Formula & Symmetry & System & Functional & Remark & Result \\
\hline
PtTi$_{3}$S$_{8}$ & R$\bar{3}$m & CB electrons & r2SCAN with spin–orbit coupling & The undoped crystal's own electrons and holes change the coefficient by 10 μV/K or more up to 10¹⁸ per cm³ at 300 K, up to 10¹⁹ at 600 K and up to 10²⁰ at 900 K, and the second set's often at heavier doping and lower temperature too. Those values, of which some even have their sign reversed, hang on the gap, and on giving electrons and holes the same relaxation time. r2SCAN usually makes a gap too narrow. HSE06 gives these bands a gap of 0.74 eV & Seebeck coefficient at 900 K (doping 1e+18 per cm³) 59 μV/K; Seebeck coefficient at 900 K (doping 1e+19 per cm³) 18 μV/K; Seebeck coefficient at 900 K (doping 1e+20 per cm³) -237 μV/K; Seebeck coefficient at 900 K (doping 1e+21 per cm³) -187 μV/K \\
SrBi$_{2}$O$_{6}$ & P6$_{3}$/mcm & CB electrons & r2SCAN with spin–orbit coupling & - & Seebeck coefficient at 900 K (doping 1e+18 per cm³) -539 μV/K; Seebeck coefficient at 900 K (doping 1e+19 per cm³) -343 μV/K; Seebeck coefficient at 900 K (doping 1e+20 per cm³) -163 μV/K \\
ZnGa$_{2}$S$_{4}$ (zinc gallium sulfide) & P$\bar{4}$2m & p-type conduction & HSE06 with spin–orbit coupling & - & Seebeck coefficient at 900 K (doping 1e+18 per cm³) 792 μV/K; Seebeck coefficient at 900 K (doping 1e+19 per cm³) 593 μV/K; Seebeck coefficient at 900 K (doping 1e+20 per cm³) 396 μV/K; Seebeck coefficient at 900 K (doping 1e+21 per cm³) 209 μV/K \\
scheelite-type yttrium vanadate & - & p-type conduction & HSE06 with spin–orbit coupling & - & Seebeck coefficient at 900 K (doping 1e+18 per cm³) 856 μV/K; Seebeck coefficient at 900 K (doping 1e+19 per cm³) 657 μV/K; Seebeck coefficient at 900 K (doping 1e+20 per cm³) 459 μV/K; Seebeck coefficient at 900 K (doping 1e+21 per cm³) 262 μV/K \\
SrAlGeF & P4/nmm & holes & HSE06 with spin–orbit coupling & - & Seebeck coefficient at 900 K (doping 1e+18 per cm³) 51 μV/K; Seebeck coefficient at 900 K (doping 1e+19 per cm³) 54 μV/K; Seebeck coefficient at 900 K (doping 1e+20 per cm³) 77 μV/K; Seebeck coefficient at 900 K (doping 1e+21 per cm³) 83 μV/K \\
KHgAs & P63/mmc & electrons & r2SCAN with spin–orbit coupling & The undoped crystal's own electrons and holes change the coefficient by 10 μV/K or more up to 10¹⁹ per cm³ at 300 K, up to 10¹⁹ at 600 K and up to 10²⁰ at 900 K, and the second set's often at heavier doping and lower temperature too. Those values hang on the gap, and on giving electrons and holes the same relaxation time. r2SCAN usually makes a gap too narrow. HSE06 gives these bands a gap of 0.18 eV & Seebeck coefficient at 900 K (doping 1e+18 per cm³) -76 μV/K; Seebeck coefficient at 900 K (doping 1e+19 per cm³) -83 μV/K; Seebeck coefficient at 900 K (doping 1e+20 per cm³) -102 μV/K \\
Al$_{3}$BN$_{4}$ & Cm & CB electrons & r2SCAN with spin–orbit coupling & - & Seebeck coefficient at 900 K (doping 1e+18 per cm³) -602 μV/K; Seebeck coefficient at 900 K (doping 1e+19 per cm³) -406 μV/K; Seebeck coefficient at 900 K (doping 1e+20 per cm³) -230 μV/K; Seebeck coefficient at 900 K (doping 1e+21 per cm³) -109 μV/K \\
Sr3Al2Ge4 & C2/m & holes & HSE06 with spin–orbit coupling & - & Seebeck coefficient at 900 K (doping 1e+18 per cm³) -15 μV/K; Seebeck coefficient at 900 K (doping 1e+19 per cm³) -1 μV/K; Seebeck coefficient at 900 K (doping 1e+20 per cm³) 91 μV/K; Seebeck coefficient at 900 K (doping 1e+21 per cm³) 75 μV/K \\
LiOH·H$_{2}$O & C2/m & p-type conduction & r2SCAN with spin–orbit coupling & - & Seebeck coefficient at 900 K (doping 1e+18 per cm³) 883 μV/K; Seebeck coefficient at 900 K (doping 1e+19 per cm³) 685 μV/K; Seebeck coefficient at 900 K (doping 1e+20 per cm³) 486 μV/K; Seebeck coefficient at 900 K (doping 1e+21 per cm³) 288 μV/K \\
CaScAlSiO$_{6}$ & C2 & p-type conduction & r2SCAN with spin–orbit coupling & The holes are so heavy that they may hop rather than move in bands, which the calculation assumes & Seebeck coefficient at 900 K (doping 1e+18 per cm³) 817 μV/K; Seebeck coefficient at 900 K (doping 1e+19 per cm³) 619 μV/K; Seebeck coefficient at 900 K (doping 1e+20 per cm³) 420 μV/K; Seebeck coefficient at 900 K (doping 1e+21 per cm³) 219 μV/K \\
LaTiAsO2 & Cmcm & holes & r2SCAN with spin–orbit coupling & The undoped crystal's own electrons and holes change the coefficient by 10 μV/K or more up to 10¹⁹ per cm³ at 300 K, up to 10²⁰ at 600 K and up to 10²⁰ at 900 K, and the second set's often at heavier doping and lower temperature too. Those values, of which some even have their sign reversed, hang on the overlap, and on giving electrons and holes the same relaxation time. r2SCAN can close a real gap. HSE06 gives these bands a gap of 0.04 eV & Seebeck coefficient at 900 K (doping 1e+18 per cm³) -16 μV/K; Seebeck coefficient at 900 K (doping 1e+19 per cm³) -7 μV/K; Seebeck coefficient at 900 K (doping 1e+20 per cm³) 52 μV/K \\
BaAu$_{2}$P$_{4}$ & Fddd & p-type conduction & HSE06 with spin–orbit coupling & - & Seebeck coefficient at 900 K (doping 1e+18 per cm³) 299 μV/K; Seebeck coefficient at 900 K (doping 1e+19 per cm³) 412 μV/K; Seebeck coefficient at 900 K (doping 1e+20 per cm³) 231 μV/K; Seebeck coefficient at 900 K (doping 1e+21 per cm³) 62 μV/K \\